rocksalt MgO, vanadium replacing magnesium, charge 0, spin 3/2, about Oh symmetry, nucleus: V with 6 O at 2.14 Å, part of the defect and with the most spin / PBEsol on HSE06 geometries (remark: not checked against measurements) / ⁵¹V quadrupolar coupling constant: 0.00 MHz
interstitial H at the (110) twin boundary in monoclinic HfO2, q = +1, areal solute density of 1 per 1.15 nm² / r2SCAN (remark: not checked against measurements; no finite-size charge correction) / lowest segregation energy relative to an interstitial site in bulk HfO2 (negative = favored): -0.25 eV
clean Mo(110), band of the up-and-down vibration of H bonded to three Mo (mixed with the in-plane vibration of H bonded to three Mo; one mode per cell) at the reacting site before the step NMe2* + H* → HNMe2 (earlier: HNMe2 dissociates at a bond to H), A_cell = 1.1 nm² / r2SCAN+rVV10 (remark: not checked against measurements) / IR intensity per cell with the field normal to the surface: 0.9 km/mol
clean Ru(0001), band of the symmetric C-H stretch of CH2 bonded to O and Ru (one mode per cell) at the reacting site after the step OMe* → H2C=O* + H* (earlier: OMe is adsorbed alone), A_cell = 1.0 nm² / rev-vdW-DF2 (remark: not checked against measurements; the product may have lower forms) / IR intensity per cell with the field normal to the surface: 6.5 km/mol
cubic OsAl (space group Pm-3m), Re solute, element-rich limits at μi = μi(pure element) or where a vacancy formation energy reaches zero, other compounds neglected / optB86b-vdW on r2SCAN geometries (remark: the same calculation in r2SCAN missed its lab check) / activation energy for Al-vacancy-mediated diffusion at equilibrium under Os-rich conditions, referenced to the most stable site: 6.94 eV / Q (V_Al mechanism, equilibrium, Al-rich, from the most stable site): 8.71 eV
Si (space group Fd-3m), Te on Si's site at the perfect screw dislocation, Burgers vector 1/2⟨110⟩, line along ⟨110⟩, core structure: glide set, reconstructed with a double period, one defect per 15.4 Å of line / dielectric-dependent r2SCAN hybrid on r2SCAN geometries (remark: the same calculation in r2SCAN missed its lab check) / binding energy to the dislocation (positive = attractive) for a mid-gap Fermi level, charge state +1 at the core and +2 in the bulk: 0.91 eV
amorphous phase of GeS2, reaction Ge-S + HBr → Ge-Br + H-S of one molecule with one Ge-S bond, minimum encountered when sampling such bonds / r2SCAN+rVV10 (remark: barely checked against measurements; a learned potential made the glass; probably about 0.2 eV too low, to judge by coupled cluster on molecules; the molecule may have easier ways to react) / transition-state energy relative to the gas-phase molecule and pristine glass: -0.17 eV
hydroxylated α-Al2O3(0001), with 15.3 bridging OH per nm², reaction O-H* + (O)2Al(OiPr)* → (O)3Al* + iPrOH (later ligand exchange; following O-H* + AlMe2(OiPr) → O-AlMe(OiPr)* + CH4 and then O-H* + O-AlMe(OiPr)* → (O)2Al(OiPr)* + CH4; the grafted Al is bonded to two O and one OH of the surface), 1.37 nm² cell / HSE06-D3(BJ)//r2SCAN+rVV10 (remark: not checked against measurements) / energy of reaction to the separated products: 1.81 eV / energy of reaction to the adsorbed products (desorption not included): 0.42 eV / desorption energy of the gaseous product: 1.38 eV
second transition state in the aqueous cleavage of the Si-O bond of Si(OH)3-OH by H3PO4, 4 further explicit waters, etchant at 1 mol/L, associative path; at this point: H transfer / B3LYP-D4/C-PCM / Si–O(leaving group) distance: 1.683 Å / magnitude of the imaginary vibrational frequency: 500 cm⁻¹
bixbyite In2O3 (space group Ia-3), N on O's site next to a vacancy of In, charge 0, spin 1, on the In site with 6 O at a mean 2.19 Å, about C1 symmetry, nucleus: In with 5 O at 2.09 to 2.18 Å, 3.47 Å from the atom with the most spin / r2SCAN on HSE06 geometries / ¹¹⁵In nuclear quadrupole coupling constant: 307 MHz / local spin population from Voronoi analysis: 0.010 electrons
As dangling-bond defect (two Ga back bonds) in the near-interface region of the Al2O3/GaAs(001) stack with As-terminated GaAs, 0.7 Å into the GaAs from interface 1, the upper As-terminated (001) face of GaAs against Al2O3, total charge +1, reaction: As-H → bare As + H in a nearby bond / r2SCAN (remark: one path at one site in one model; a route with other bond changes is lower; the bonds that change differ from those named; only H's modes are counted; not checked against measurements) / ZPE correction to the forward barrier (H): -0.108 eV / zero-point energy correction to the forward activation energy, with deuterium: -0.076 eV / zero-point shift of the backward barrier, protium: -0.092 eV / zero-point correction to the reverse barrier with deuterium: -0.065 eV / zero-point energy of the products minus that of the reactants, with hydrogen: -0.016 eV / ZPE correction to the reaction energy (D): -0.011 eV
GaN(10-10) with 1 ML NH2 atop surface Ga and 1 ML H atop surface N (one per site), band of the antisymmetric Hf-Cl stretch of Cl bonded to Hf (mixed with the skeletal bend at Ga bonded to four N; one mode per cell) at the reacting site after the step N-H* + HfCl4 → N-HfCl3* + HCl, A_cell = 1.0 nm² / r2SCAN+rVV10 (remark: the product may have lower forms; less sure, as it couples to atoms that were held) / portion of the band attributable to the stated motion: 62 %
gaseous GaF, name: gallium monofluoride / binary-encounter-Bethe (BEB) theory on G0W0 levels//ωB97X-D3(BJ) (remark: not checked against measurements) / electron energy E_max at peak ionization cross section: 96 eV
reaction Hf(CH3O)(MeCp)2(CH3)(NH2)* → Hf(CH3O)(MeCp)2(CH3)* + NH2* on Hf/N-terminated HfN(100) / rev-vdW-DF2 / breaking Hf-N bond distance at the TS: 3.34 Å / absolute value of the transition-state imaginary frequency, frozen slab: 65 cm⁻¹ / net Bader charge of the adsorbate at the transition state: -0.95 e / ZPE correction to Ea,fwd: 0.00 eV
V_O near the GeO2/Ge(001) interface, at a depth of 2.7 Å in amorphous GeO2 from interface 1, 2-fold coordinated by Ge / HSE06 (remark: one site in one model) / net spin moment, q = 0: 0.00 Bohr magnetons / shortest Ge···Ge separation across the vacancy, charge state 0: 2.55 Å
amorphous mixed oxide of indium, gallium and zinc in the atomic proportions 2:1:2, O atom (bonded to 3 In and 1 Zn; 3.77 Å from the defect) at interstitial H (charge +1; as a hydroxyl; nearest metals Zn at 2.5 Å, Zn at 2.6 Å, In at 2.8 Å, In at 2.8 Å and In at 3.2 Å) / LAK on r2SCAN geometries (remark: such values missed their lab check; a learned potential made the glass; includes a lasting rearrangement of the glass) / nuclear quadrupole coupling constant C_Q of ¹⁷O: -2.50 MHz
low-density non-crystalline InGaZnO4 (mass density 5.24 g/cm³), In atom (bonded to 5 O; 3.74 Å from the defect) at an O vacancy with one H 2.3 Å away (charge +1; as H on metal; the missing O was bonded to 1 In, 1 Ga and 1 Zn; the metals nearest to the vacant site are In at 2.1 Å, Zn at 2.4 Å, Ga at 3.3 Å, In at 3.5 Å and Zn at 3.7 Å) / LAK on r2SCAN geometries (remark: such values missed their lab check, which had only other elements; a learned potential made the glass; includes a lasting rearrangement of the glass) / ¹¹⁵In quadrupolar coupling constant C_Q: 250 MHz
near-interface Si dangling bond with three O back-bonds at SiO2/Si-strained Si0.75Ge0.25(110), 4.3 Å into the amorphous SiO2 from interface 2, total charge 0, reaction: Si• + HCl → Si-Cl + H / RPBE (remark: one path at one site in one model; an end point may not be fully relaxed; not checked against measurements) / energy of the initial state with respect to the neutral dangling bond plus free HCl: 1.48 eV / relative energy of the final state (zero: separated neutral dangling bond and HCl gas molecule): 0.73 eV / reaction energy from isolated reactants to isolated products: 0.53 eV
wurtzite AlN, cobalt replacing aluminum (Co_Al), charge -1, spin 3/2, about C3v symmetry, nucleus: N with 3 Al at 1.84 to 1.86 Å and 1 Co at 2.02 Å, 2.02 Å from the atom with the most spin, mean of 3 alike / HSE06 / isotropic ¹⁴N hfcc: 3.35 MHz / ¹⁴N anisotropic hyperfine constant b (A∥ = a + 2b): 0.74 MHz / ¹⁴N nuclear quadrupole coupling constant: 0.21 MHz / η: 0.52 / local spin population from Voronoi analysis: 0.060 electrons / l = 0 projected spin population in the atom's PAW sphere: 0.004 electrons
W(110), with half a layer of O in threefold hollows (2×1), band of the symmetric W-N stretch of N bonded to two C and two W (mixed with the torsion of CH3 bonded to N; one mode per cell) at the reacting site after the step SiMe3(NMe2) → SiMe3* + NMe2*, 1.1 nm² cell / rev-vdW-DF2 (remark: the product may have lower forms) / mean bond distance of the stretching bonds: 2.224 Å
bare rutile GeO2(110), ordered monolayer of the thiol C4H10S (R-SH → RS* + H*, R = butyl, H* on a surface anion), 3.74 molecules per nm², 2 per cell / rev-vdW-DF2 (remark: this kind of calculation missed its lab check; sensitive to the slab's thickness; such tilts were far too large) / mean tilt angle θ of the tails relative to the surface normal: 28.5 deg
amorphous mixed oxide of indium, gallium and zinc in the atomic proportions 1:2:1, O atom (bonded to 1 In, 2 Ga and 1 Zn; 2.51 Å from the defect) at an O vacancy with one H 3.5 Å away (charge -1; as H on metal; the missing O was bonded to 1 In and 2 Ga; the metals nearest to the vacant site are In at 1.5 Å, Ga at 1.7 Å, In at 2.6 Å, Ga at 2.9 Å and Ga at 3.2 Å) / LAK on r2SCAN geometries (remark: such values missed their lab check; a learned potential made the glass; metals trap two of the electrons, and in HSE06 such forms are almost never as stable as charge +1) / nuclear quadrupole coupling constant C_Q of ¹⁷O: 1.51 MHz
H2* → 2 H* on Al/Ir-terminated IrAl(110) at 11.7 H nm⁻² precoverage, lateral cell area: 1.02 nm² / RPBE//rev-vdW-DF2 / forward barrier Ea,fwd, referenced to the adsorbed reactant: 1.16 eV / reverse barrier height, Eb,rev, from products at infinite separation on the surface: 1.93 eV / ETS − E(gas-phase reactant): 1.17 eV
amorphous mixed oxide of indium, gallium and zinc in the atomic proportions 4:2:3, 18 O atoms (those within 4 Å of the defect) at an O vacancy with one H 2.7 Å away (charge -1; as H on metal; the missing O was bonded to 1 In, 1 Ga and 1 Zn; the metals nearest to the vacant site are Zn at 1.8 Å, In at 1.8 Å, In at 2.8 Å, In at 2.9 Å and Ga at 3.1 Å) / r2SCAN (remark: not checked against measurements; a learned potential made the glass; metals trap two of the electrons, and in HSE06 such forms are almost never as stable as charge +1; without the cell's charged background, about 0.2 eV higher per unit of positive charge) / average initial-state O 1s core-level binding energy shift relative to the same atoms in the defect-free structure: -0.15 eV
amorphous InGaO_x (In/Ga = 1/5), Ga atom (bonded to 5 O; 3.19 Å from the defect) at an O vacancy with one H 3.0 Å away (charge -1; as H on metal; the missing O was bonded to 3 Ga; the metals nearest to the vacant site are Ga at 1.4 Å, Ga at 1.7 Å, Ga at 2.2 Å, Ga at 3.5 Å and Ga at 3.5 Å) / LAK on r2SCAN geometries (remark: such values missed their lab check; a learned potential made the glass; metals trap two of the electrons, and in HSE06 such forms are almost never as stable as charge +1; includes a lasting rearrangement of the glass; the sign means little, as η is near 1) / ⁷¹Ga C_Q: 6.9 MHz
amorphous HfO2 on amorphous InGaZnO4, In atom (bonded to 4 O at 2.16 to 2.34 Å and 1 Ga at 2.77 Å; 1.9 Å from the defect's centre; 6.3 Å into the amorphous InGaZnO4 from the other interface) at an O vacancy (charge 0; 6.3 Å into the amorphous InGaZnO4 from the interface) in a stack / HSE06 (remark: one small model of the interface; includes a wider rearrangement of the stack) / q_In (IAO, ground state): 0.84 e
LaF3(0001), reaction La(acnac)2* + F* + Hacnac(g) → La(acnac)3* + HF(g) (acnac = 4-iminopent-2-en-2-olate) at a top La atom (originally bonded to 9 F), 1.33 nm² cell / HSE06-D3(BJ)//r2SCAN+rVV10 (remark: not checked against measurements; a state may be metastable; crowded by its periodic images) / ligand uptake energy (negative = exothermic): 1.18 eV
amorphous Ga-Zn oxide (Ga:Zn = 1:1), O atom (bonded to 1 Ga and 3 Zn; to 1 Ga and 2 Zn without the defect; 3.83 Å from the defect) at an O vacancy holding one H (charge +1; as H on metal; the missing O was bonded to 2 Ga and 1 Zn; nearest metals Ga at 1.8 Å, Ga at 2.7 Å, Zn at 3.0 Å, Zn at 3.5 Å and Ga at 3.6 Å) / r2SCAN (remark: such values missed their lab check; a learned potential made the glass) / nuclear quadrupole coupling constant C_Q of ¹⁷O: 3.26 MHz / quadrupole asymmetry parameter η: 0.24
Ga dangling bond with three N back-bonds plus an added H atom near the interface between SiO2 and the polar faces of GaN, 0.6 Å from the SiO2/Ga-face GaN(0001) interface (interface 1), on the GaN side / HSE06 (remark: one site in one model; a lower structure may be missing; a form with H as a separate proton is probably lower; not checked against measurements) / H passivation (binding) energy vs. interstitial H at 4.8 Å depth in GaN, EF − E_VBM = 0 in GaN, positive if bound: -2.60 eV
dissociation of adsorbed AlCl2 into AlCl* and Cl* on Al-terminated ZrAl3(110) (D0₂₃ structure) / harmonic transition-state theory on r2SCAN+rVV10//rev-vdW-DF2 (remark: the same calculation in rev-vdW-DF2 missed its lab check on barriers) / log10(k1/s⁻¹), forward step, T = 200 °C: 9.6 / log10(k1/s⁻¹), forward step, T = 300 °C: 10.2 / log10(k1/s⁻¹), forward step, T = 400 °C: 10.6 / log10 of the reverse reaction rate per site in s⁻¹ at unit coverages and 300 °C: 10.3
3C-GaP, nitrogen–magnesium complex (N_P–Mg_Ga), energetically preferred configuration in each charge state / HSE06 (remark: not checked against measurements) / relaxation volume at charge -1, Fermi level at the top of the valence band: -16.6 Å³ / relaxation volume in charge state -1 with the Fermi level at the conduction band minimum: -13.5 Å³ / strain derivative of the defect formation energy, dE_f/dε, for biaxial tension in the (001) plane, q = -1, EF at the VBM: 104 meV/% / minimum ∂E_form/∂ε over orientations, uniaxial tension along [110] with lateral relaxation, charge state -1, Fermi level at Ev: 41 meV/% / maximum strain derivative of the defect formation energy over orientations, uniaxial tension along [110], charge state -1, Fermi level at the VBM: 60 meV/%
zincblende GaAs (space group F-43m), hydrogen–vacancy complex (H_i–V_Ga), total magnetic moment 2 μB for q = 0 and 1 μB for q = -1 / DD-r2SCAN (remark: the spin is unsure; such values missed their lab check) / effective phonon energy ħΩ in charge state 0, along the 0/-1 configuration coordinate: 10 meV / Franck–Condon relaxation energy in charge state -1 after a vertical transition from charge state 0: 0.15 eV / mean number of phonons emitted (Huang–Rhys factor) on relaxing in charge state -1 from the charge 0 geometry: 11 / effective phonon energy ħΩ in charge state -1, along the 0/-1 configuration coordinate: 13 meV / emission FWHM at 0 K for electron capture in charge state 0: 0.10 eV